Formula & Symmetry & Method & Result \\
\hline
tetragonal Ca2AgZn4Si3 & P-4m2 & DFT-r2SCAN & worst-axis resistivity scaling figure of merit ρ_0 × λ 51.1 ×10⁻¹⁶ Ω m² \\
orthorhombic BaYCuTe2Se & Cmcm & r2SCAN+rVV10 & mean atomic volume 29 Å³ per atom \\